{"compound": "monoclinic LaZnInTe₃", "space_group": "#11", "method": "r2SCAN+rVV10", "Bader volume averaged over La sites [Å³]": 23.4, "Bader volume averaged over Zn sites [Å³]": 16.4, "Bader volume averaged over In sites [Å³]": 30.2, "Bader volume averaged over Te sites [Å³]": 44.1}
{"compound": "monoclinic PdPt₂B₂", "space_group": "#9", "method": "r2SCAN meta-GGA", "Bader volume averaged over Pd sites [Å³]": 14.7, "Bader volume averaged over Pt sites [Å³]": 16.8, "Bader volume averaged over B sites [Å³]": 6.4}
{"compound": "orthorhombic Y₂Sc₅Zr", "space_group": "#55", "method": "r2SCAN meta-GGA", "Bader volume averaged over Y sites [Å³]": 23.5, "Bader volume averaged over Sc sites [Å³]": 23.7, "Bader volume averaged over Zr sites [Å³]": 47.7}
{"compound": "monoclinic C₉H₆INO", "space_group": "#14", "method": "r2SCAN+rVV10", "Bader volume averaged over C sites [Å³]": 10.4, "Bader volume averaged over H sites [Å³]": 6.8, "Bader volume averaged over O sites [Å³]": 15.1, "Bader volume averaged over N sites [Å³]": 9.2, "Bader volume averaged over I sites [Å³]": 41.1}
{"compound": "tetragonal PbBrF", "space_group": "#129", "method": "r2SCAN meta-GGA", "Bader volume averaged over Pb sites [Å³]": 21.6, "Bader volume averaged over Br sites [Å³]": 32.8, "Bader volume averaged over F sites [Å³]": 13.2}
{"compound": "tetragonal CeNiRuGe₂", "space_group": "#129", "method": "r2SCAN meta-GGA", "Bader volume averaged over Ce sites [Å³]": 19.5, "Bader volume averaged over Ni sites [Å³]": 14.6, "Bader volume averaged over Ru sites [Å³]": 18.2, "Bader volume averaged over Ge sites [Å³]": 16.7}
{"compound": "triclinic C₁₄H₈Mn₂MoN₁₂", "space_group": "#2", "method": "r2SCAN+rVV10", "Bader volume averaged over Mn sites [Å³]": 12.2, "Bader volume averaged over Mo sites [Å³]": 10.4, "Bader volume averaged over C sites [Å³]": 9.9, "Bader volume averaged over N sites [Å³]": 18.8, "Bader volume averaged over H sites [Å³]": 5.5}
{"compound": "tetragonal Ba₂Eu₂Cu₂Ti₂O₁₁", "space_group": "#123", "method": "r2SCAN+U", "Bader volume averaged over Ba sites [Å³]": 21.6, "Bader volume averaged over Eu sites [Å³]": 14.7, "Bader volume averaged over Cu sites [Å³]": 9.8, "Bader volume averaged over Ti sites [Å³]": 6.5, "Bader volume averaged over O sites [Å³]": 12.1}
{"compound": "Au5InSi", "space_group": "P4/mmm", "method": "r2SCAN meta-GGA", "Bader volume averaged over Au sites [Å³]": 20.1, "Bader volume averaged over In sites [Å³]": 15.7, "Bader volume averaged over Si sites [Å³]": 10.8}
{"compound": "BaRhAuP", "space_group": "P4/nmm", "method": "r2SCAN meta-GGA", "Bader volume averaged over Ba sites [Å³]": 26.4, "Bader volume averaged over Rh sites [Å³]": 16.6, "Bader volume averaged over Au sites [Å³]": 26.7, "Bader volume averaged over P sites [Å³]": 20.7}
{"compound": "D022 ZrAl₃", "method": "r2SCAN meta-GGA", "Bader volume averaged over Zr sites [Å³]": 16.5, "Bader volume averaged over Al sites [Å³]": 17.8}
{"compound": "tetragonal Sr₂IrPd₃Sn₄", "space_group": "#115", "method": "r2SCAN meta-GGA", "Bader volume averaged over Sr sites [Å³]": 19.3, "Bader volume averaged over Ir sites [Å³]": 26.3, "Bader volume averaged over Pd sites [Å³]": 23.8, "Bader volume averaged over Sn sites [Å³]": 23.2}
{"compound": "hexagonal Mg₂NiSi", "space_group": "#194", "method": "r2SCAN meta-GGA", "Bader volume averaged over Mg sites [Å³]": 6.4, "Bader volume averaged over Ni sites [Å³]": 25.6, "Bader volume averaged over Si sites [Å³]": 24.0}
{"compound": "tetragonal La₃RhSe₂", "space_group": "#139", "method": "r2SCAN+rVV10", "Bader volume averaged over La sites [Å³]": 23.0, "Bader volume averaged over Rh sites [Å³]": 32.2, "Bader volume averaged over Se sites [Å³]": 32.8}
{"compound": "monoclinic Ag₇Te₃Se", "space_group": "#8", "method": "r2SCAN+rVV10", "Bader volume averaged over Ag sites [Å³]": 20.8, "Bader volume averaged over Te sites [Å³]": 31.2, "Bader volume averaged over Se sites [Å³]": 25.4}
{"compound": "monoclinic CaCu₂F₆", "space_group": "#12", "method": "r2SCAN+U", "Bader volume averaged over Ca sites [Å³]": 11.9, "Bader volume averaged over Cu sites [Å³]": 9.3, "Bader volume averaged over F sites [Å³]": 15.0}
{"compound": "cubic Cs₂LiYF₆", "space_group": "#225", "method": "r2SCAN meta-GGA", "Bader volume averaged over Cs sites [Å³]": 30.5, "Bader volume averaged over Li sites [Å³]": 3.7, "Bader volume averaged over Y sites [Å³]": 12.1, "Bader volume averaged over F sites [Å³]": 15.6}
{"compound": "tetragonal HfNi₄Al₃", "space_group": "#123", "method": "r2SCAN meta-GGA", "Bader volume averaged over Hf sites [Å³]": 12.5, "Bader volume averaged over Ni sites [Å³]": 17.2, "Bader volume averaged over Al sites [Å³]": 7.2}
{"compound": "trigonal Cs₂LiLaI₆", "space_group": "#164", "method": "r2SCAN+rVV10", "Bader volume averaged over Cs sites [Å³]": 43.6, "Bader volume averaged over Li sites [Å³]": 4.2, "Bader volume averaged over La sites [Å³]": 22.3, "Bader volume averaged over I sites [Å³]": 53.7}
{"compound": "cubic ScPt₂Sn", "space_group": "#225", "method": "r2SCAN meta-GGA", "Bader volume averaged over Sc sites [Å³]": 9.9, "Bader volume averaged over Pt sites [Å³]": 22.1, "Bader volume averaged over Sn sites [Å³]": 16.7}
{"compound": "tetragonal La₂MgPd₄Al₃", "space_group": "#115", "method": "r2SCAN meta-GGA", "Bader volume averaged over La sites [Å³]": 22.7, "Bader volume averaged over Mg sites [Å³]": 6.7, "Bader volume averaged over Pd sites [Å³]": 29.3, "Bader volume averaged over Al sites [Å³]": 10.9}
{"compound": "trigonal Cd₂OS", "space_group": "#156", "method": "r2SCAN meta-GGA", "Bader volume averaged over Cd sites [Å³]": 19.2, "Bader volume averaged over O sites [Å³]": 16.6, "Bader volume averaged over S sites [Å³]": 26.9}
{"compound": "monoclinic Rb₃CeY₂S₆", "space_group": "#12", "method": "r2SCAN+rVV10", "Bader volume averaged over Rb sites [Å³]": 27.5, "Bader volume averaged over Ce sites [Å³]": 20.4, "Bader volume averaged over Y sites [Å³]": 14.8, "Bader volume averaged over S sites [Å³]": 33.6}
{"compound": "tetragonal GdAcV₂O₈", "space_group": "#119", "method": "r2SCAN meta-GGA", "Bader volume averaged over Gd sites [Å³]": 14.7, "Bader volume averaged over Ac sites [Å³]": 20.1, "Bader volume averaged over V sites [Å³]": 7.6, "Bader volume averaged over O sites [Å³]": 16.3}